{"formula": "Ta2NbRu", "sg": "Fm-3m", "case": "(110) surface, 6.8 Å film", "xc": "HISS+SOC", "remark": "doubtful: it includes the strain energy of another functional's geometry", "surface energy γ [J m-2]": 2.98}
{"formula": "(110) tetragonal BiLa2Te surface", "sg": "I41/amd, tetragonal", "case": "film thickness 9.2 Å", "xc": "optPBE-vdW", "surface energy γ [J m-2]": 0.90}
{"formula": "(100) orthorhombic SnPtTe surface", "sg": "Pca21, orthorhombic", "case": "film thickness 9.7 Å", "xc": "optB88-vdW", "remark": "doubtful: it includes the strain energy of another functional's geometry", "surface energy γ [J m-2]": 1.01}
{"formula": "Pb2Sn2HgS5", "sg": "Cm", "case": "(010) surface, 8.3 Å film", "xc": "DFT-PBEsol", "surface energy γ [J m-2]": 0.27}
{"formula": "(10-10) hexagonal ZnLaMg surface", "sg": "P-62m, hexagonal", "case": "film thickness 19.1 Å", "xc": "DFT-HSE06", "remark": "doubtful: it includes the strain energy of another functional's geometry", "surface energy γ [J m-2]": 1.03}
{"formula": "(100) triclinic ordered In0.5Al0.5Se surface", "sg": "P-1, triclinic", "case": "film thickness 9.9 Å", "xc": "WC", "remark": "doubtful: it includes the strain energy of another functional's geometry", "surface energy γ [J m-2]": 0.55}
{"formula": "(11-20) rhombohedral Ga2Zn2LaCa2 surface", "sg": "R-3m, rhombohedral", "case": "film thickness 6.6 Å", "xc": "DFT-HSE06", "remark": "doubtful: it includes the strain energy of another functional's geometry", "surface energy γ [J m-2]": 0.98}
{"formula": "CeCu2Si2", "sg": "I4/mmm", "case": "(100) surface, 6.0 Å film", "xc": "MS-PBEl", "remark": "doubtful: it includes the strain energy of another functional's geometry", "surface energy γ [J m-2]": 1.67}
{"formula": "KNaGdTaO5", "sg": "P4/nmm", "case": "(100) surface, 11.3 Å film", "xc": "DFT-HSE06", "remark": "doubtful: it includes the strain energy of another functional's geometry", "surface energy γ [J m-2]": 0.72}
{"formula": "Ir3Rh2", "sg": "I4/mmm", "case": "(110) surface, 7.6 Å film", "xc": "DFT-PBEsol", "surface energy γ [J m-2]": 3.22}
{"formula": "(11-20) trigonal Pd7Pt2 surface", "sg": "P-31m, trigonal", "case": "film thickness 9.5 Å", "xc": "MACE-MPA-0 (machine-learned potential)", "surface energy γ [J m-2]": 1.67}
{"formula": "(010) monoclinic PbIn2HgCl4 surface", "sg": "C2/m, monoclinic", "case": "film thickness 10.8 Å", "xc": "PET-OMat-S (machine-learned potential)", "surface energy γ [J m-2]": 0.14}
{"formula": "(010) orthorhombic In3NP2 surface", "sg": "Imm2, orthorhombic", "case": "film thickness 11.9 Å", "xc": "DFT-PBEsol", "surface energy γ [J m-2]": 0.70}
{"formula": "(100) monoclinic Pb3SSeTe surface", "sg": "C2/m, monoclinic", "case": "film thickness 6.5 Å", "xc": "r2SCAN+rVV10", "remark": "doubtful: it includes the strain energy of another functional's geometry", "surface energy γ [J m-2]": 0.62}
{"formula": "(100) monoclinic SnCuSbSe3 surface", "sg": "P21/m, monoclinic", "case": "film thickness 8.1 Å", "xc": "HISS", "remark": "doubtful: it includes the strain energy of another functional's geometry", "surface energy γ [J m-2]": 0.15}
{"formula": "(11-20) hexagonal GaAuSc surface", "sg": "P63/mmc, hexagonal", "case": "film thickness 4.4 Å", "xc": "DFT-r2SCAN", "surface energy γ [J m-2]": 1.41}
{"formula": "Pt", "sg": "Fm-3m", "case": "(311) surface, 5.9 Å film", "xc": "DFT (LDA)", "remark": "doubtful: it includes the strain energy of another functional's geometry", "surface energy γ [J m-2]": 2.25, "lab value": "Pt (Fm-3m): mean surface energy 2.28 J/m² (solid at melting point)"}
{"formula": "InNiSb", "sg": "F-43m", "case": "(110) surface, 6.6 Å film", "xc": "SG4", "remark": "doubtful: it includes the strain energy of another functional's geometry", "surface energy γ [J m-2]": 0.86}
{"formula": "(001) tetragonal Rh2Ir surface", "sg": "I41/amd, tetragonal", "case": "film thickness 11.4 Å", "xc": "DFT-PBEsol", "surface energy γ [J m-2]": 3.15}
{"formula": "(101) tetragonal Zn4Cu5Ag surface", "sg": "P4/mmm, tetragonal", "case": "film thickness 11.4 Å", "xc": "DFT-PBEsol", "surface energy γ [J m-2]": 1.60}
{"formula": "(010) monoclinic InPt2SrSb surface", "sg": "P21/m, monoclinic", "case": "film thickness 4.5 Å", "xc": "DFT-PBEsol", "surface energy γ [J m-2]": 0.78}
{"formula": "(010) monoclinic IrBa3O6 surface", "sg": "C2/m, monoclinic", "case": "film thickness 12.0 Å", "xc": "DFT-PBEsol", "remark": "not the ground state", "surface energy γ [J m-2]": 0.71}
{"formula": "(001) monoclinic Au8PdMg2 surface", "sg": "C2/m, monoclinic", "case": "film thickness 12.4 Å", "xc": "PET-OMAD-S (machine-learned potential)", "surface energy γ [J m-2]": 1.24}
{"formula": "(11-20) trigonal MoW2SiC4 surface", "sg": "P3m1, trigonal", "case": "film thickness 4.7 Å", "xc": "DFT (LDA)", "remark": "doubtful: it includes the strain energy of another functional's geometry", "surface energy γ [J m-2]": 2.21}
{"formula": "(001) orthorhombic Bi2Pd5Sr surface", "sg": "Immm, orthorhombic", "case": "film thickness 11.5 Å", "xc": "optB86b-vdW", "remark": "doubtful: it includes the strain energy of another functional's geometry", "surface energy γ [J m-2]": 1.09}
{"formula": "(11-20) rhombohedral InMg2N surface", "sg": "R-3m, rhombohedral", "case": "film thickness 4.8 Å", "xc": "TM", "remark": "doubtful: it includes the strain energy of another functional's geometry", "surface energy γ [J m-2]": 1.41}
{"formula": "(110) cubic SnPdAuAg surface", "sg": "F-43m, cubic", "case": "film thickness 4.6 Å", "xc": "PET-OMat-S (machine-learned potential)", "remark": "doubtful: the cells may differ in a second way, such as a distortion that only some of them made, so their differences needn't come from the stated change", "surface energy γ [J m-2]": 0.65}
{"formula": "(110) monoclinic Nb2Ta2Ti surface", "sg": "C2/m, monoclinic", "case": "film thickness 13.0 Å", "xc": "DFT-r2SCAN", "surface energy γ [J m-2]": 2.54}
{"formula": "(100) tetragonal ordered SrSe0.8Te0.2 surface", "sg": "I4/m, tetragonal", "case": "film thickness 14.9 Å", "xc": "PET-OMAD-S+D3(BJ) (machine-learned potential)", "surface energy γ [J m-2]": 0.81}
{"formula": "(11-20) hexagonal AlAgCo2 surface", "sg": "P-6m2, hexagonal", "case": "film thickness 6.7 Å", "xc": "PET-OMat-S (machine-learned potential)", "surface energy γ [J m-2]": 1.34}
{"formula": "(111) cubic titanium trialuminide surface", "case": "film thickness 9.1 Å", "xc": "PET-OMat-S (machine-learned potential)", "surface energy γ [J m-2]": 1.03}
{"formula": "(001) monoclinic Ag2Pd5 surface", "sg": "C2/c, monoclinic", "case": "film thickness 7.1 Å", "xc": "DFT-PBEsol", "surface energy γ [J m-2]": 1.81}